1. tetragonal NiCdInZn in P4mm: GGA-PBEsol D_calc 8.906 g cm⁻³, average nearest-neighbor distance 2.734 angstrom, cell parameter a 3.379 angstrom, lattice parameter c 5.737 angstrom, average of the 10 shortest interatomic distances from the Ni site 2.778 angstrom
2. inverse spinel magnesium orthostannate in Imma: GGA-PBEsol D_calc 4.728 g cm⁻³, average nearest-neighbor distance 2.023 angstrom, cell parameter a 6.056 angstrom, b 6.226 angstrom, lattice parameter c 8.619 angstrom, average of the 6 shortest interatomic distances from the Sn site 2.080 angstrom; vs experiment: Mg2SnO4 (Fd-3m): density 4.74 g/cm³
3. NbSi2C3 in Imm2: GGA-PBE D_calc 4.369 g cm⁻³, average nearest-neighbor distance 1.938 angstrom, cell parameter a 3.143 angstrom, b 9.773 angstrom, lattice parameter c 4.582 angstrom, average of the 4 shortest interatomic distances from the Nb site 2.114 angstrom
4. cubic STO, +2% biaxial strain in the (001) plane: GGA-PBEsol D_calc 5.008 g cm⁻³, average nearest-neighbor distance 2.119 angstrom, shortest Ti–neighbor distance in the first coordination shell 1.926 angstrom, maximum first-shell bond length around titanium 1.987 angstrom, ε_zz (z normal to the (001) plane) -1.108 %; vs experiment: unstrained SrTiO3 (cubic perovskite, Pm-3m): density 5.116 g/cm³ (X-ray density)
5. hexagonal ordered Sc₀.₆₂₅Al₀.₃₇₅N in P-6m2, P-6m2 order with 25% unlike pairs: r²SCAN D_calc 3.561 g cm⁻³, average nearest-neighbor distance 2.025 angstrom, cell parameter a 3.615 angstrom, lattice parameter c 17.21 angstrom
6. rhombohedral magnesium metatitanate in R3m: GGA-PBEsol D_calc 3.443 g cm⁻³, average nearest-neighbor distance 1.869 angstrom, cell parameter a 5.374 angstrom, lattice parameter c 6.952 angstrom, average of the 12 shortest interatomic distances from the Mg site 2.692 angstrom; vs experiment: MgTiO3 (geikielite, R-3): density 4.05 g/cm³ (natural mineral, specific gravity)
7. rhombohedral GeSb₂P₂I₂ in R3m: GGA-PBE D_calc 5.434 g cm⁻³, average nearest-neighbor distance 2.833 angstrom, cell parameter a 3.838 angstrom, lattice parameter c 45.40 angstrom, average of the 3 shortest interatomic distances from the Ge site 2.465 angstrom
8. cubic perovskite potassium cobalt trifluoride: GGA-PBEsol D_calc 3.920 g cm⁻³, average nearest-neighbor distance 2.184 angstrom, cell parameter a 4.035 angstrom, average of the 6 shortest interatomic distances from the Co site 2.017 angstrom; vs experiment: density 3.821 g/cm³ (cubic perovskite, 298 K, X-ray density), a = 4.08 Å (E2_1 (perovskite type))
9. tetragonal NbWRh₃Co₃ in P-4m2: GGA-PBE D_calc 11.93 g cm⁻³, average nearest-neighbor distance 2.606 angstrom, cell parameter a 3.748 angstrom, lattice parameter c 7.551 angstrom, average of the 12 shortest interatomic distances from the Nb site 2.701 angstrom
10. monoclinic MoCrSb₄ in P2/m: GGA-PBEsol D_calc 7.820 g cm⁻³, average nearest-neighbor distance 2.685 angstrom, cell parameter a 6.074 angstrom, b 3.219 angstrom, lattice parameter c 6.897 angstrom, angle between the a and c axes of the conventional cell 90.29 deg
11. tetragonal copper monoselenide in P4₂/mmc: GGA-PBE D_calc 5.481 g cm⁻³, average nearest-neighbor distance 2.431 angstrom, cell parameter a 3.698 angstrom, lattice parameter c 6.316 angstrom, average of the 4 shortest interatomic distances from the Se site 2.431 angstrom; vs experiment: CuSe (klockmannite, P63/mmc): density 5.99 g/cm³ (natural mineral)
12. monoclinic AlBAs₂ in C2/m: rev-vdW-DF2 D_calc 4.225 g cm⁻³, average nearest-neighbor distance 2.104 angstrom, cell parameter a 12.57 angstrom, b 3.636 angstrom, lattice parameter c 6.537 angstrom, angle between the a and c axes of the conventional cell 99.25 deg
13. tetragonal Ca₆PSbCl₆ in P4/mmm: GGA-PBE D_calc 2.511 g cm⁻³, average nearest-neighbor distance 2.866 angstrom, cell parameter a 5.858 angstrom, lattice parameter c 11.68 angstrom, average of the 6 shortest interatomic distances from the Sb site 2.973 angstrom
14. hcp Sc in P63/mmc: GGA-PBEsol D_calc 3.159 g cm⁻³, average nearest-neighbor distance 3.168 angstrom, cell parameter a 3.277 angstrom, lattice parameter c 5.082 angstrom, average of the 12 shortest interatomic distances from the Sc site 3.223 angstrom; vs experiment: density 2.989 g/cm³ (α, 273 K), a = 3.308, c = 5.267 Å (close-packed hexagonal)
15. tetragonal SrPbSn₂O₆ in I-42m: GGA-PBEsol D_calc 7.805 g cm⁻³, average nearest-neighbor distance 2.168 angstrom, cell parameter a 5.681 angstrom, lattice parameter c 8.283 angstrom, average of the 6 shortest interatomic distances from the Sn site 2.062 angstrom
16. hexagonal Co₂Pt₂TiGe in P-6m2: GGA-PBEsol D_calc 12.72 g cm⁻³, average nearest-neighbor distance 2.488 angstrom, cell parameter a 4.254 angstrom, lattice parameter c 5.237 angstrom, average of the 11 shortest interatomic distances from the Ti site 2.655 angstrom